Crystal  System  Method  Remark  Result
formation of 2 CCC* from open-chain C6* on the Rh(111) slab  chain-C6: a chain of bare carbon atoms  r2SCAN+rVV10//rev-vdW-DF2  the same calculation in rev-vdW-DF2 missed its lab check; the surface itself rearranges; the slab's lower magnetic state isn't used  activation energy from the adsorbed reactant 1.65 eV
breakdown of SiFCH3 already adsorbed on Ni/Si-terminated NiSi(111) into CH3* and SiF*  -  r2SCAN+rVV10//rev-vdW-DF2  the same calculation in rev-vdW-DF2 missed its lab check  activation energy from the adsorbed reactant 0.82 eV
elementary step SiCl3I* → SiCl2I* + Cl* on the Si-terminated (011) surface of IrSi (axes b < a < c)  -  RPBE//rev-vdW-DF2  further bonds break past the saddle; the reactant is unbound in this method, so this means little  activation energy from the adsorbed reactant 0.94 eV
MoO2I(a) → MoOI(a) + O(a) on the Mo(110) surface with a preadsorbed oxygen density of 6.2 atoms/nm²  1.12 nm² surface supercell  RPBE//rev-vdW-DF2  the layer rearranges into a higher form than its reference, and a lower one may exist  activation energy from the adsorbed reactant 0.32 eV; reverse reaction barrier with respect to separately adsorbed products 0.83 eV
the reaction Ir(chd)* → Ir* + chd* on Ir(211)  chd: 1,3-cyclohexadiene  rev-vdW-DF2  this method missed its lab check; the barrier may be far too high, as the path may not begin at the reactant's lowest pose; DFT didn't follow the whole path  activation energy from the adsorbed reactant 0.88 eV
surface step AlH3(N(CH3)3)* → AlH2(N(CH3)3)* + H* on the Al/Ir-terminated IrAl(110) surface  -  r2SCAN+rVV10//rev-vdW-DF2  the same calculation in rev-vdW-DF2 missed its lab check; it probably has a faster way to split  activation energy from the adsorbed reactant 0.18 eV; apparent activation barrier, referenced to the gas-phase reactant -4.06 eV
cleavage of hydrogen from surface-bound Ni(CH2CHCH2)2, with Ni(CH2CHCH2)(CH2CCH2) and H both staying adsorbed, on NiSi2(111) terminated by silicon  -  optB88-vdW//rev-vdW-DF2  the same calculation in rev-vdW-DF2 missed its lab check; the barrier may be too low, as DFT didn't follow the whole path  activation energy from the adsorbed reactant 1.45 eV; apparent activation barrier, referenced to the gas-phase reactant -1.53 eV
CNH* dissociation to CN* + H* at the (110) surface of tungsten  -  optB88-vdW//rev-vdW-DF2  the same calculation in rev-vdW-DF2 missed its lab check  activation energy from the adsorbed reactant 0.99 eV
loss of N(CH3)2 from surface-bound AlH2(N(CH3)2), giving AlH2* + N(CH3)2*, on Al/Co-terminated CoAl(110)  -  rev-vdW-DF2  this method missed its lab check  activation energy from the adsorbed reactant 1.01 eV; apparent activation barrier, referenced to the gas-phase reactant -2.54 eV
HCHO* -> HCO* + H* on δ-Ni2Si(100) with Ni termination, in the b < a < c setting  -  r2SCAN+rVV10//rev-vdW-DF2  the same calculation in rev-vdW-DF2 missed its lab check  activation energy from the adsorbed reactant 0.26 eV; apparent activation barrier, referenced to the gas-phase reactant -1.04 eV
the reaction C2H6* → C2H5* + H* on Si-terminated C54-TiSi2(111)  -  r2SCAN+rVV10//rev-vdW-DF2  the same calculation in rev-vdW-DF2 missed its lab check  activation energy from the adsorbed reactant 1.44 eV; apparent activation barrier, referenced to the gas-phase reactant 1.22 eV
reaction H2* → 2 H* on Al-terminated θ-CuAl2(001) precovered with 9.6 Cl per nm²  1.46 nm² surface supercell  rev-vdW-DF2  this method missed its lab check on clean surfaces' barriers; the surface itself rearranges; the layer has a lower arrangement that the search missed; the saddle has no imaginary mode on a rigid slab; may include a further rebuilding of the surface; DFT didn't follow the whole path  activation energy from the adsorbed reactant 1.05 eV; reverse reaction barrier with respect to separately adsorbed products 1.46 eV
surface reaction CH2CNC_ads → CH2C_ads + CN_ads over Ni(111)  -  r2SCAN+rVV10//rev-vdW-DF2  the same calculation in rev-vdW-DF2 missed its lab check  activation energy from the adsorbed reactant 0.41 eV
the reaction CH3CHC* → CH2CHC* + H* on N-terminated ε-TaN(10-11)  -  rev-vdW-DF2  this method missed its lab check  activation energy from the adsorbed reactant 0.69 eV
surface reaction CHNH_ads → CH_ads + NH_ads over Ru(10-15)  -  optB88-vdW//rev-vdW-DF2  the same calculation in rev-vdW-DF2 missed its lab check  activation energy from the adsorbed reactant 0.83 eV
splitting of surface-bound SiCl3CH3 into surface-bound CH3 and SiCl3 on the Si-terminated (210) face of TiSi (b shortest, a longest)  -  RPBE//rev-vdW-DF2  a lower path, on which other bonds change too, may exist; the reactant is unbound in this method, so this means little  activation energy from the adsorbed reactant 2.40 eV
NO* → N* + O* on Si-terminated Mo5Si3(110)  -  rev-vdW-DF2  this method missed its lab check  activation energy from the adsorbed reactant 0.33 eV
elementary step *SiH2OC(CH3)(CHC(CH3)(O)) → *acac + *SiH2 over RuSi(110) (CsCl-type, Ru/Si-terminated)  acac: acetylacetonate  RPBE//rev-vdW-DF2  -  activation energy from the adsorbed reactant 1.03 eV
RhCl(CO)2 dissociation into RhCl(CO) and CO on the Si-terminated (011) surface of MnP-type RhSi (lattice axes b < a < c)  -  r2SCAN+rVV10//rev-vdW-DF2  the same calculation in rev-vdW-DF2 missed its lab check; it probably has a faster way to split; DFT didn't follow the whole path  activation energy from the adsorbed reactant 0.55 eV; apparent activation barrier, referenced to the gas-phase reactant -3.28 eV
dissociation of adsorbed SiH2N(CH3)2 into adsorbed N(CH3)2 and SiH2 on the Si-terminated Mo3Si(110) surface  -  optB88-vdW//rev-vdW-DF2  the same calculation in rev-vdW-DF2 missed its lab check; further bonds break past the saddle  activation energy from the adsorbed reactant 0.87 eV
CH3CHO* dissociation to CH3CO* + H* at the (111) surface of copper  -  rev-vdW-DF2  this method missed its lab check  activation energy from the adsorbed reactant 0.80 eV; apparent activation barrier, referenced to the gas-phase reactant 0.44 eV
the reaction AlCpI2* → AlI2* + (Cp)* on Al/Rh-terminated RhAl(110)  -  r2SCAN+rVV10//rev-vdW-DF2  the same calculation in rev-vdW-DF2 missed its lab check; close to its periodic image, so may depend on the cell's size; the barrier may be far too high, as the path may not begin at the reactant's lowest pose; only an estimate, as no saddle converged  activation energy from the adsorbed reactant 1.49 eV; apparent activation barrier, referenced to the gas-phase reactant -2.01 eV
the reaction CHCHCH* → C2H2* + CH* on Al/Ni-terminated NiAl(110)  -  optB88-vdW//rev-vdW-DF2  the same calculation in rev-vdW-DF2 missed its lab check  activation energy from the adsorbed reactant 1.05 eV
the reaction NH3* → NH2* + H* on Si-terminated tetragonal MoSi2(112)  -  RPBE//rev-vdW-DF2  -  activation energy from the adsorbed reactant 0.96 eV; apparent activation barrier, referenced to the gas-phase reactant 0.37 eV
elementary step Mo(NH2)I3* → MoI3* + NH2* on the Mo/N termination of β-Mo2N(001)  -  r2SCAN+rVV10//rev-vdW-DF2  the same calculation in rev-vdW-DF2 missed its lab check; the program warned about an electronic state; close to its periodic image, so may depend on the cell's size; further bonds break past the saddle  activation energy from the adsorbed reactant 1.25 eV
cleavage of chlorine from surface-bound SiCl2I, with SiClI and Cl both staying adsorbed, on CoSi2(111) terminated by silicon  -  r2SCAN+rVV10//rev-vdW-DF2  the same calculation in rev-vdW-DF2 missed its lab check  activation energy from the adsorbed reactant 0.27 eV
decomposition of adsorbed Ta(CH3CH(CH2)CH3)Br4 into adsorbed TaBr4 and adsorbed CH3CH(CH2)CH3 on the Al-terminated (110) surface of Al3Ta  -  RPBE//rev-vdW-DF2  the barrier may be too low, as DFT didn't follow the whole path  activation energy from the adsorbed reactant 0.42 eV
decomposition of surface-bound Al(CH3CH(CH2)CH3)(C5H5) into adsorbed Al(CH3CH(CH2)CH3) and cyclopentadienyl fragments on the (111) face of Al3Sc terminated by aluminum and scandium  -  RPBE//rev-vdW-DF2  -  activation energy from the adsorbed reactant 0.15 eV
elementary step SiFI2* → SiFI* + I* on the Si-terminated (011) surface of PtSi (axes b < a < c)  -  optB88-vdW//rev-vdW-DF2  the same calculation in rev-vdW-DF2 missed its lab check; the saddle has no imaginary mode on a rigid slab  activation energy from the adsorbed reactant 0.09 eV
the reaction CH3CH2CH2C* → CH3CH2CHC* + H* on Si-terminated NbSi2(10-12)  -  r2SCAN+rVV10//rev-vdW-DF2  the same calculation in rev-vdW-DF2 missed its lab check  activation energy from the adsorbed reactant 0.87 eV
reaction SiCl2N(C(CH3)(NCH3))(CH3)* → Me-amd* + SiCl2* on Sc/Si-terminated ScSi(010) (axes c < a < b)  Me-amd: N,N'-dimethylacetamidinate  rev-vdW-DF2  this method missed its lab check; the program warned about an electronic state; further bonds break past the saddle  activation energy from the adsorbed reactant 0.19 eV
the reaction Ti(CH3CH(CH3)O)2(NH2)* → Ti(CH3CH(CH3)O)2* + NH2* on N/Ti-terminated TiN(100)  -  optB88-vdW//rev-vdW-DF2  the same calculation in rev-vdW-DF2 missed its lab check  activation energy from the adsorbed reactant 1.28 eV